Formula & Space group & System & Theory & Cell volume per atom [Å³ per atom] \\
\hline
Nb4VS4 & C2/m & - & PBEsol & 16.2 \\
Zr$_{7}$TiNi$_{8}$CAs$_{7}$ & Pm & - & PBEsol & 14.4 \\
Ba$_{9}$Sb$_{2}$Te$_{6}$ & R$\bar{3}$ & - & r2SCAN+rVV10 & 46.5 \\
Ti$_{5}$Ta$_{2}$Si$_{2}$N$_{10}$ & R$\bar{3}$m & NSP calculation & r2SCAN & 10.1 \\
Ca$_{2}$Ni$_{2}$O$_{5}$ & Pbam & - & r2SCAN & 11.0 \\
Sc$_{2}$MnAl$_{3}$ & P6$_{3}$/mmc & - & r2SCAN & 17.7 \\
Sr$_{3}$Ca$_{3}$RhPd$_{2}$ & P$\bar{6}$ & - & r2SCAN & 28.8 \\
Zr$_{9}$Al$_{8}$C$_{6}$ & P$\bar{3}$ & - & r2SCAN & 15.8 \\